Simulation summary

| compound | space group | system | method | remark | net μ_spin per cell [Bohr magnetons] | largest atomic spin magnetic moment [Bohr magnetons] |
|---|---|---|---|---|---|---|
| MgCd3S3Te | Cm | Sb substituting for Te (next to 3 Cd and 1 Mg), 1 in 4 | PBEsol+D3 | doubtful | 0.135 | 0.060 |